First-principles data

a-In–Ga–Zn–O with cation ratio In:Ga:Zn = 2:3:1, Ga atom (neighbours O at 1.85, 1.88, 1.89 and 1.91 Å; nearest metal Zn at 2.93 Å; 2.15 Å from the defect) at an O vacancy (charge +2; the missing O was bonded to 1 In and 2 Ga; nearest metals Ga at 1.9 Å, In at 2.0 Å, Ga at 2.2 Å, In at 2.9 Å and Ga at 3.6 Å)
functional: LAK ΔSCF on r2SCAN geometries
remark: not checked against measurements; a learned potential made the glass; includes a lasting rearrangement of the glass; without the cell's charged background, about 0.2 eV higher per unit of positive charge
Ga 2p binding energy relative to the average for gallium in the defect-free film: 0.45 eV

non-crystalline Ga-Zn oxide of metal composition Ga:Zn = 5:1, Ga atom (with a share of the trapped electrons; neighbours O at 1.87, 1.91 and 1.97 Å; nearest metal Ga at 2.40 Å; 1.56 Å from the defect) at an O vacancy holding one H (charge -1; as H on metal; the missing O was bonded to 3 Ga; nearest metals Ga at 1.6 Å, Ga at 1.7 Å, Ga at 2.1 Å, Ga at 3.2 Å and Ga at 3.6 Å)
functional: r2SCAN ΔSCF
remark: not checked against measurements; a learned potential made the glass; metals trap two of the electrons; without the cell's charged background, about 0.2 eV higher per unit of positive charge
Ga 2p binding energy relative to the average for gallium in the defect-free film: -0.25 eV

GaN with Si3N4 films on its polar faces, Ga atom (bonded to 3 N at 1.94 to 1.97 Å; 1.9 Å from the defect's centre; 4.0 Å into the GaN from the interface at the N face (000-1) of GaN) at an N vacancy (charge +1; 3.3 Å into the GaN from the interface at the N face (000-1) of GaN) in a stack
functional: HSE06 ΔSCF
remark: atoms' shifts narrowly missed their lab check; one small model of the interface
Ga 2p core-level shift (CLS) from the mean binding energy inside the GaN in the absence of the defect: 0.50 eV

a-In–Ga–Zn–O with cation ratio In:Ga:Zn = 3:2:1, Ga atom (neighbours O at 1.85, 1.89, 1.97 and 2.18 Å; H at 1.67 Å; nearest metal In at 3.05 Å; 1.67 Å from the defect) at an O vacancy holding one H (charge +1; as H on metal; the missing O was bonded to 1 In, 1 Ga and 1 Zn; nearest metals Ga at 1.7 Å, In at 2.0 Å, Zn at 3.2 Å, Ga at 3.2 Å and In at 3.7 Å)
functional: r2SCAN ΔSCF
remark: not checked against measurements; a learned potential made the glass; includes a lasting rearrangement of the glass; without the cell's charged background, about 0.2 eV higher per unit of positive charge
Ga 2p binding energy relative to the average for gallium in the defect-free film: 0.33 eV

non-crystalline In-Ga oxide of metal composition In:Ga = 2:1, nearest metal to an H on metal at interstitial H (charge -1)
functional: LAK ΔSCF on r2SCAN geometries
remark: not checked against measurements; a learned potential made the glass; without the cell's charged background, about 0.2 eV higher per unit of positive charge; some sites aren't minima in HSE06; some sites include a lasting rearrangement of the glass; most sites probably have a lower form
average Ga 2p binding energy shift for 11 sites occupied by Ga, with respect to the Ga average in the defect-free film: -0.35 eV
Ga 2p XPS binding-energy shift from the element's average in the defect-free film (lowest of 11 sites occupied by Ga): -0.68 eV
highest gallium 2p binding-energy shift among the 11 sites occupied by gallium, with that element's mean in the defect-free film taken as zero: 0.00 eV
mean Ga 2p binding-energy shift of the 5 sites coordinated by 3 O and 1 H, referenced to the mean for Ga in the defect-free film: -0.33 eV
mean Ga 2p binding-energy shift of the 5 sites coordinated by 4 O and 1 H, referenced to the mean for Ga in the defect-free film: -0.32 eV

non-crystalline In-Ga oxide of metal composition In:Ga = 1:2, Ga atom (with a share of the trapped electrons; neighbours O at 1.89, 1.93 and 1.96 Å; nearest metal Ga at 2.63 Å; 1.49 Å from the defect) at an O vacancy (charge 0; the missing O was bonded to 3 Ga; nearest metals Ga at 1.5 Å, Ga at 1.5 Å, Ga at 2.4 Å, Ga at 3.0 Å and Ga at 3.0 Å)
functional: HSE06 ΔSCF on r2SCAN geometries
remark: not checked against measurements; a learned potential made the glass
Ga 2p binding energy relative to the average for gallium in the defect-free film: 0.16 eV

a-In–Ga–Zn–O with cation ratio In:Ga:Zn = 5:1:6, Ga atom (with a share of the trapped electrons; neighbours O at 1.88, 1.91, 2.04 and 2.12 Å; nearest metal In at 2.75 Å; 2.75 Å from the defect) at interstitial H (charge -1; as a hydroxyl; nearest metals Zn at 2.4 Å, Zn at 2.4 Å, Zn at 2.4 Å, Ga at 2.6 Å and In at 2.7 Å)
functional: LAK ΔSCF on r2SCAN geometries
remark: not checked against measurements; a learned potential made the glass; it may ionize in a larger cell; metals trap two of the electrons, and in HSE06 such forms are almost never as stable as charge +1; includes a lasting rearrangement of the glass; without the cell's charged background, about 0.2 eV higher per unit of positive charge
Ga 2p binding energy relative to the average for gallium in the defect-free film: -1.16 eV

a-In–Ga–Zn–O with cation ratio In:Ga:Zn = 4:1:1, Ga atom (with a share of the trapped electrons; neighbours O at 1.82, 1.84 and 1.95 Å; nearest metal In at 2.60 Å; 1.47 Å from the defect) at an O vacancy with one H 3.2 Å away (charge -1; as H on metal; the missing O was bonded to 2 In, 1 Ga and 1 Zn; the metals nearest to the vacant site are Ga at 1.5 Å, In at 1.9 Å, In at 2.1 Å, Ga at 3.7 Å and In at 3.8 Å)
functional: r2SCAN ΔSCF
remark: not checked against measurements; a learned potential made the glass; it may ionize in a larger cell; metals trap two of the electrons, and in HSE06 such forms are almost never as stable as charge +1; includes a lasting rearrangement of the glass; without the cell's charged background, about 0.2 eV higher per unit of positive charge
Ga 2p binding energy relative to the average for gallium in the defect-free film: -0.43 eV

non-crystalline Ga-Zn oxide of metal composition Ga:Zn = 1:5, Ga atom (neighbours O at 1.82, 1.84 and 1.85 Å; H at 1.64 Å; nearest metal Zn at 2.89 Å; 1.64 Å from the defect) at an O vacancy holding one H (charge +1; as H on metal; the missing O was bonded to 1 Ga and 3 Zn; nearest metals Ga at 1.7 Å, Zn at 2.0 Å, Zn at 2.3 Å, Zn at 2.4 Å and Zn at 3.4 Å)
functional: HSE06 ΔSCF on r2SCAN geometries
remark: not checked against measurements; a learned potential made the glass; without the cell's charged background, about 0.2 eV higher per unit of positive charge
Ga 2p binding energy relative to the average for gallium in the defect-free film: 0.17 eV

a-In–Ga–Zn–O with cation ratio In:Ga:Zn = 1:2:1, Ga atom (neighbours O at 1.79, 1.85, 1.85 and 2.00 Å; nearest metal Ga at 2.84 Å; 3.05 Å from the defect) at an O vacancy (charge +2; the missing O was bonded to 1 In and 2 Ga; nearest metals Ga at 2.0 Å, In at 2.4 Å, Ga at 3.0 Å, Ga at 3.1 Å and Ga at 3.2 Å)
functional: r2SCAN ΔSCF
remark: not checked against measurements; a learned potential made the glass; without the cell's charged background, about 0.2 eV higher per unit of positive charge
Ga 2p binding energy relative to the average for gallium in the defect-free film: 0.23 eV

AlN, gallium substituting for aluminum paired with silicon substituting for aluminum, charge +1, atom: Ga with 4 N at 1.93 to 2.00 Å, part of the defect
functional: r2SCAN ΔSCF
remark: such values missed their lab check, which had only other elements
ΔE_B(Ga 2p) relative to Ga_Al (q = 0): 0.60 eV
Ga 2p BE shift due to initial-state effects, relative to the Ga-on-Al defect at q = 0: 0.61 eV
final-state contribution to the Ga 2p core-level shift relative to Ga on the Al site in charge state 0: -0.01 eV

a-In–Ga–Zn–O with cation ratio In:Ga:Zn = 1:3:6, Ga atom (neighbours O at 1.81, 1.83, 1.86 and 1.91 Å; nearest metal Zn at 2.88 Å), non-defective cell, melt-quench realization 5
functional: r2SCAN ΔSCF
remark: not checked against measurements; a learned potential made the glass
Ga 2p binding energy relative to the average for gallium in the defect-free film: 0.19 eV

amorphous-phase Ga2O3, Ga atom (neighbours O at 1.79, 1.83, 1.86 and 2.03 Å; nearest metal Ga at 3.07 Å; 2.4 Å from the defect) at interstitial H (charge +1; as a hydroxyl; nearest metals Ga at 2.4 Å, Ga at 2.4 Å, Ga at 2.6 Å, Ga at 2.7 Å and Ga at 3.4 Å)
functional: LAK ΔSCF on r2SCAN geometries
remark: not checked against measurements; a learned potential made the glass; without the cell's charged background, about 0.2 eV higher per unit of positive charge
Ga 2p binding energy relative to the average for gallium in the defect-free film: 0.79 eV

amorphous Ga-Zn oxide (Ga:Zn = 1:2), Ga atom (neighbours O at 1.83, 1.84 and 1.87 Å; H at 1.62 Å; nearest metal Zn at 2.78 Å; 1.62 Å from the defect) at an O vacancy with one H 2.1 Å away (charge +1; as H on metal; the missing O was bonded to 3 Ga; the metals nearest to the vacant site are Ga at 1.9 Å, Ga at 2.2 Å, Ga at 2.4 Å, Zn at 2.6 Å and Zn at 2.7 Å)
functional: HSE06 ΔSCF on r2SCAN geometries
remark: not checked against measurements; a learned potential made the glass; without the cell's charged background, about 0.2 eV higher per unit of positive charge
Ga 2p binding energy relative to the average for gallium in the defect-free film: 0.18 eV

non-crystalline In-Ga oxide of metal composition In:Ga = 1:1, metal with a share of the trapped electrons at an O vacancy (charge 0)
functional: LAK ΔSCF on r2SCAN geometries
remark: not checked against measurements; a learned potential made the glass; some sites may ionize in a larger cell; some sites aren't minima in HSE06; some sites include a lasting rearrangement of the glass
average Ga 2p binding energy shift for 30 sites occupied by Ga, with respect to the Ga average in the defect-free film: -0.49 eV
Ga 2p XPS binding-energy shift from the element's average in the defect-free film (lowest of 30 sites occupied by Ga): -1.10 eV
highest gallium 2p binding-energy shift among the 30 sites occupied by gallium, with that element's mean in the defect-free film taken as zero: -0.10 eV
1σ width of the Ga 2p core-level shift (CLS) distribution for the 30 sites where that species is Ga: 0.24 eV
Ga 2p core-level shift (CLS) averaged over the 24 sites with 3 O as bonded neighbours and referenced to the mean Ga binding energy in the defect-free film: -0.48 eV
Ga 2p core-level shift (CLS) averaged over the 6 sites with 4 O as bonded neighbours and referenced to the mean Ga binding energy in the defect-free film: -0.56 eV

epitaxial Al0.25Ga0.75N on GaN(0001) with no misfit strain relaxation, Ga atom (bonded to 4 N at 1.89 to 2.33 Å and 1 H at 1.94 Å; bonded to the added H; 4.3 Å into the Al0.25Ga0.75N from the interface at the N face (000-1) of GaN) at interstitial H (charge +1; 2.3 Å into the Al0.25Ga0.75N from the interface at the N face (000-1) of GaN) in a stack
functional: r2SCAN ΔSCF on HSE06 geometries
remark: atoms' shifts narrowly missed their lab check; one small model of the interface; the alloy is an ordered stand-in; includes this model's interface dipole
Ga 2p core-level shift (CLS) from the mean binding energy inside the GaN in the absence of the defect: 1.16 eV

a-In–Ga–Zn–O with cation ratio In:Ga:Zn = 3:1:1, Ga atom (neighbours O at 1.83, 1.84 and 1.86 Å; H at 1.54 Å; nearest metal In at 2.94 Å; 1.54 Å from the defect) at an O vacancy with one H 3.4 Å away (charge -1; as H on metal; the missing O was bonded to 2 In, 1 Ga and 1 Zn; the metals nearest to the vacant site are In at 1.9 Å, In at 1.9 Å, In at 2.5 Å, Zn at 2.5 Å and Ga at 3.3 Å)
functional: r2SCAN ΔSCF
remark: not checked against measurements; a learned potential made the glass; metals trap two of the electrons, and in HSE06 such forms are almost never as stable as charge +1; without the cell's charged background, about 0.2 eV higher per unit of positive charge
Ga 2p binding energy relative to the average for gallium in the defect-free film: -0.61 eV

AsGa, osmium substituting for gallium, charge +1, atom: Ga with 4 As at 2.44 to 2.50 Å, 4.0 Å from the defect
functional: PBEsol ΔSCF on r2SCAN geometries
remark: such values missed their lab check, which had only other elements; one k-point can split like atoms by about 0.3 eV
Ga 2p core-level shift (CLS) referenced to the ideal bulk crystal: 0.12 eV

GaN(0001)–Al2O3 interface structure, Ga atom (bonded to 3 N at 1.88 to 1.89 Å; 2.4 Å from the defect's centre; 1.2 Å into the GaN from the interface at the Ga face (0001) of GaN) at an O vacancy (charge +2; 1.1 Å into the amorphous Al2O3 from the interface at the Ga face (0001) of GaN) in a stack
functional: HSE06 ΔSCF
remark: atoms' shifts narrowly missed their lab check; one small model of the interface; the glass has partly ordered; includes a wider rearrangement of the stack
Ga 2p core-level shift (CLS) from the mean binding energy inside the GaN in the absence of the defect: 1.56 eV

a-SiO2 on a-InGaZnO4, Ga atom (bonded to 3 O at 1.83 to 1.89 Å and 1 N at 1.91 Å; bonded to the added N; 2.7 Å into the amorphous InGaZnO4 from the interface) at an O vacancy with added N (charge 0; spin moment 1 μB; 1.3 Å into the amorphous InGaZnO4 from the interface) in a stack
functional: HSE06 ΔSCF
remark: atoms' shifts narrowly missed their lab check; one small model of the interface; the mean of any spin-split line
Ga 2p chemical shift from the average binding energy in the bulk-like region of the amorphous InGaZnO4 in the absence of the defect: -0.26 eV

amorphous SiO2 on β-Ga2O3(-201), Ga atom (bonded to 4 O at 1.78 to 2.08 Å; 4.5 Å from the defect's centre; 1.2 Å into the β-Ga2O3 from the interface) at interstitial H (charge +1; 0.3 Å into the β-Ga2O3 from the interface) in a stack
functional: PBEsol ΔSCF on HSE06 geometries
remark: atoms' shifts narrowly missed their lab check; one small model of the interface; a lower structure may be missing
E_B(Ga 2p, with defect) − E_B(Ga 2p, same atom without defect): 0.38 eV
initial-state Ga 2p binding energy shift relative to the same atom in the defect-free structure: 0.40 eV
final-state contribution to the Ga 2p core-level shift relative to the same atom without the defect: -0.02 eV

GaN(0001)–Al2SiO5 interface structure, Ga atom (bonded to 3 N at 1.90 to 1.94 Å and 1 S at 2.25 Å; bonded to the added S; 1.6 Å into the GaN from the interface at the N face (000-1) of GaN) at an N dangling bond (backed by three Ga) with S in place of the N (charge 0; 0.6 Å into the GaN from the interface at the N face (000-1) of GaN) in a stack
functional: HSE06 ΔSCF
remark: atoms' shifts narrowly missed their lab check; one small model of the interface
Ga 2p core-level shift (CLS) from the mean binding energy inside the GaN in the absence of the defect: -0.09 eV

non-crystalline Ga-Zn oxide of metal composition Ga:Zn = 2:1, Ga atom (with a share of the trapped electrons; neighbours O at 1.87, 1.91 and 2.01 Å; nearest metal Ga at 2.43 Å; 1.79 Å from the defect) at an O vacancy (charge 0; the missing O was bonded to 2 Ga and 2 Zn; nearest metals Ga at 1.6 Å, Ga at 1.8 Å, Zn at 2.5 Å, Zn at 2.6 Å and Zn at 2.8 Å)
functional: r2SCAN ΔSCF
remark: not checked against measurements; a learned potential made the glass
Ga 2p binding energy relative to the average for gallium in the defect-free film: -0.18 eV

non-crystalline In-Ga oxide of metal composition In:Ga = 1:5, Ga atom (with a share of the trapped electrons; neighbours O at 1.91, 1.99 and 2.03 Å; H at 1.72 Å; nearest metal In at 2.75 Å; 1.72 Å from the defect) at an O vacancy holding one H (charge -1; as H on metal; the missing O was bonded to 1 In and 2 Ga; nearest metals In at 1.9 Å, Ga at 2.0 Å, Ga at 2.8 Å, Ga at 3.5 Å and Ga at 3.6 Å)
functional: r2SCAN ΔSCF
remark: not checked against measurements; a learned potential made the glass; it may ionize in a larger cell; metals trap two of the electrons, and in HSE06 such forms are almost never as stable as charge +1; without the cell's charged background, about 0.2 eV higher per unit of positive charge
Ga 2p binding energy relative to the average for gallium in the defect-free film: -0.70 eV

a-In–Ga–Zn–O with cation ratio In:Ga:Zn = 2:1:2, Ga atom (neighbours O at 1.79, 1.82, 1.84 and 1.90 Å; nearest metal In at 2.83 Å; 2.52 Å from the defect) at an O vacancy (charge +2; the missing O was bonded to 2 In, 1 Ga and 1 Zn; nearest metals Zn at 2.0 Å, Ga at 2.5 Å, In at 2.6 Å, In at 2.7 Å and Ga at 2.8 Å)
functional: LAK ΔSCF on r2SCAN geometries
remark: not checked against measurements; a learned potential made the glass; without the cell's charged background, about 0.2 eV higher per unit of positive charge
Ga 2p binding energy relative to the average for gallium in the defect-free film: 0.26 eV

a-Al2O3 on a-InGaZnO4, Ga atom (bonded to 5 O at 1.81 to 2.21 Å; 3.7 Å from the defect's centre; 0.9 Å into the amorphous InGaZnO4 from the interface) at C on O's site with added H (charge +7; 4.6 Å into the amorphous InGaZnO4 from the interface) in a stack
functional: HSE06 ΔSCF
remark: atoms' shifts narrowly missed their lab check; one small model of the interface; includes a wider rearrangement of the stack; an unsure alignment; atoms move off their sites
Ga 2p chemical shift from the average binding energy in the bulk-like region of the amorphous InGaZnO4 in the absence of the defect: 1.64 eV

a-In–Ga–Zn–O with cation ratio In:Ga:Zn = 1:1:4, Ga atom (neighbours O at 1.83, 1.85 and 1.88 Å; H at 1.63 Å; nearest metal Zn at 2.96 Å; 1.63 Å from the defect) at an O vacancy holding two H (charge +2; as one H on metal and a hydroxyl; the missing O was bonded to 1 In, 1 Ga and 2 Zn; nearest metals Ga at 1.9 Å, Zn at 2.0 Å, In at 2.6 Å, Ga at 3.3 Å and Zn at 3.5 Å)
functional: LAK ΔSCF on r2SCAN geometries
remark: not checked against measurements; a learned potential made the glass; the structure isn't a minimum in HSE06; without the cell's charged background, about 0.2 eV higher per unit of positive charge
Ga 2p binding energy relative to the average for gallium in the defect-free film: 0.43 eV

GaSb, gallium-on-antimony antisite paired with an antimony-site vacancy, charge -1, atom: Ga with 4 Ga at 2.41 to 2.47 Å, part of the defect
functional: r2SCAN ΔSCF
remark: such values missed their lab check, which had only other elements; one k-point can split like atoms by about 0.3 eV
Ga 2p core-level shift (CLS) referenced to the ideal bulk crystal: -1.34 eV
initial-state contribution to the Ga 2p core-level shift relative to the perfect crystal: -1.11 eV
final-state term of the Ga 2p CLS (referenced to the defect-free bulk): -0.23 eV

GaP, magnesium substituting for gallium paired with tellurium substituting for phosphorus, charge 0, atom: Ga with 3 P at 2.33 to 2.34 Å and 1 Te at 2.61 Å, 2.6 Å from the defect
functional: r2SCAN ΔSCF
remark: such values missed their lab check, which had only other elements; one k-point can split like atoms by about 0.3 eV
Ga 2p core-level shift (CLS) referenced to the ideal bulk crystal: 0.24 eV
initial-state contribution to the Ga 2p core-level shift relative to the perfect crystal: 0.26 eV
final-state term of the Ga 2p CLS (referenced to the defect-free bulk): -0.02 eV

amorphous-phase InGaZnO4, Ga atom (neighbours O at 1.88, 1.92, 1.97 and 2.05 Å; H at 1.63 Å; nearest metal Zn at 2.97 Å; 1.63 Å from the defect) at an O vacancy with one H 4.1 Å away (charge -1; as H on metal; the missing O was bonded to 2 Ga and 1 Zn; the metals nearest to the vacant site are In at 2.0 Å, In at 2.1 Å, In at 2.4 Å, Ga at 2.8 Å and Ga at 3.5 Å)
functional: HSE06 ΔSCF on r2SCAN geometries
remark: not checked against measurements; a learned potential made the glass; it may ionize in a larger cell; metals trap two of the electrons, and in HSE06 such forms are almost never as stable as charge +1; without the cell's charged background, about 0.2 eV higher per unit of positive charge
Ga 2p binding energy relative to the average for gallium in the defect-free film: -0.51 eV

non-crystalline In-Ga oxide of metal composition In:Ga = 3:1, metal with a share of the trapped electrons at interstitial H (charge -1; with two electrons trapped on metals)
functional: r2SCAN ΔSCF
remark: not checked against measurements; a learned potential made the glass; without the cell's charged background, about 0.2 eV higher per unit of positive charge; some sites may ionize in a larger cell; some sites aren't minima in HSE06; some sites include a lasting rearrangement of the glass; most sites are probably less stable than at charge +1
average Ga 2p binding energy shift for 8 sites occupied by Ga, with respect to the Ga average in the defect-free film: -0.43 eV
Ga 2p XPS binding-energy shift from the element's average in the defect-free film (lowest of 8 sites occupied by Ga): -0.79 eV
highest gallium 2p binding-energy shift among the 8 sites occupied by gallium, with that element's mean in the defect-free film taken as zero: -0.13 eV

diamond-cubic Ge (Fd-3m), Ga on Ge's site next to N on Ge's site, at the measured lattice, charge 0, atom: Ga with 1 N at 2.18 Å and 3 Ge at 2.48 to 2.49 Å, part of the defect
functional: HSE06 ΔSCF on r2SCAN geometries
remark: such values missed their lab check, which had only other elements; one k-point can split like atoms by about 0.3 eV
ΔE_B(Ga 2p) relative to Ga_Ge (q = -1): 0.84 eV